First-principles data

When Ba2MgCu3Sn4 (No. 115) is calculated with DFT (r2SCAN), the formation energy is -0.39 eV/atom.
When TlSmGeS4 (P21/m) is calculated with hybrid DFT (HSE06) (remark: 4f levels left out), the calculated least direct gap is 2.97 eV, the calculated band gap with spin-orbit coupling is 2.83 eV and the calculated least direct gap with spin-orbit coupling is 2.91 eV.
We ran DFT (r2SCAN) on SrIrSbO6 (No. 163) and found that its magnetic moment is 0.00 μB/atom.
When ScTiNiIr (F-43m) is calculated with DFT (r2SCAN), the reflectance (450 nm) is 41 %, the reflectance (550 nm) is 42 %, the reflectance (633 nm) is 48 % and the reflectance (650 nm) is 49 %.
We ran r²SCAN+rVV10 on C10H11ClO2 (No. 2) and found that its elastic constant (C45) is 0.9 GPa, its elastic constant (C46) is -1.2 GPa and its elastic constant (C56) is 0.1 GPa.
We ran r²SCAN+rVV10 on RhTe2Br (No. 12) and found that its hole mass (at 14° from the normal to the bc plane) is 0.37 m_e, its hole mass (at 14° from c) is 0.53 m_e and its hole mass (along b) is 0.64 m_e.
We ran DFT (r2SCAN) on CoPtP (No. 216) and found that its absorption of a small sphere in water (400 to 700 nm) is 15 μm²/μm³ and its absorption of a small sphere in water (700 to 1350 nm) is 5.2 μm²/μm³.
We ran r²SCAN shifted to the HSE06 gap on BaSm2Ti3O10 (No. 63) and found that its refractive index at 589 nm (along a) is 2.18, its refractive index at 589 nm (along b) is 2.22 and its refractive index at 589 nm (along c) is 2.20.
When C14H13AgF6N5P (No. 2) is calculated with r²SCAN+rVV10, the energy above hull is 258 meV/atom, the cohesive energy is 4.83 eV/atom and the density is 2.05 g/cm³.
We ran r²SCAN+U on MnPtHfO6 (P42nm) and found that its bulk over shear modulus is 2.52, its longitudinal sound speed is 6.39 km/s, its transverse sound speed is 3.26 km/s, its mean sound speed is 3.65 km/s, its Debye temperature is 489 K and its minimum lattice thermal conductivity is 1.5 W/(m K).
When KZnPS4 (P21/m) is calculated with r²SCAN+rVV10, the formation energy is -0.78 eV/atom.
We ran DFT (r2SCAN) on Ti4Nb4Mo3 (No. 12) and found that its nearest neighbours (Nb–Mo) is 2.68 Å and its nearest neighbours (Ti–Mo) is 2.69 Å.
When CaY2Se3 (No. 164) is calculated with DFT (r2SCAN) (remark: metallic, and in good metals electrons carry most of the heat), the bulk over shear modulus is 1.98, the longitudinal sound speed is 4.78 km/s, the transverse sound speed is 2.63 km/s, the mean sound speed is 2.93 km/s, the Debye temperature is 300 K and the minimum lattice thermal conductivity is 0.66 W/(m K).
We ran DFT (r2SCAN) on FeNbN (No. 129) and found that its unscreened plasma energy of free electrons is 4.79 eV, its least unscreened plasma energy over polarisations is 2.39 eV, its lowest plasmon is 16.57 eV, its sunlight absorbed by an opaque piece is 45 %, its daylight through a 10 nm film is 25 % and its width of hyperbolic range is 0.24 eV.
We ran DFT (r2SCAN) on La2ZnGe3 (Pmm2) and found that its width of hyperbolic range is 0.00 eV and its mean interband ε2 from 800 to 2500 nm is 36.
When CaZn2Bi2 (No. 164) is calculated with r²SCAN+rVV10, the calculated band gap is 0.00 eV.
We ran DFT (r2SCAN) on RbLi3Pa4O12 (No. 204) and found that its electron effective mass is 5.40 m_e.
We ran DFT (r2SCAN) on PrSF (No. 129) and found that its electrons per atom (filled shells, Pr 5d) is 1.5, its band centre from the valence band top (filled shells, Pr 5d) is -3.49 eV, its electrons per atom (filled shells, S 3p) is 4.7, its band centre from the valence band top (filled shells, S 3p) is -1.52 eV, its electrons per atom (filled shells, F 2p) is 5.6 and its band centre from the valence band top (filled shells, F 2p) is -5.39 eV.
We ran DFT (r2SCAN) on Zr5Zn4Al (P4/mmm) and found that its volume is 18.6 Å³/atom.
We ran DFT (r2SCAN) on PtAu3Ga2 (Cmc21) and found that its absorption of a small sphere in water (400 to 700 nm) is 16 μm²/μm³ and its absorption of a small sphere in water (700 to 1350 nm) is 4.1 μm²/μm³.
When CsCO2F (No. 11) is calculated with hybrid DFT (HSE06), the calculated band gap is 6.84 eV.
When Zr6AgIn (No. 200) is calculated with DFT (r2SCAN) (remark: metallic, and in good metals electrons carry most of the heat), the electronic thermal conductivity by Wiedemann Franz at 300 K is 14 W/(m K), the bulk over shear modulus is 1.93, the longitudinal sound speed is 4.89 km/s, the transverse sound speed is 2.71 km/s, the mean sound speed is 3.01 km/s, the Debye temperature is 321 K and the minimum lattice thermal conductivity is 0.73 W/(m K).
We ran DFT (r2SCAN) on the 99Ru Mössbauer effect in La8RuIn2 (No. 12) and found that its isomer shift against Ru metal (Ru) is 0.12 mm/s, its quadrupole coupling (Ru) is 0.93 mm/s, its field gradient Vzz (Ru) is 12.0 ×10²¹ V/m² and its field gradient's asymmetry (Ru) is 0.71.
We ran hybrid DFT (HSE06) on CaCuO2 (No. 65) and found that its calculated least direct gap is 3.39 eV.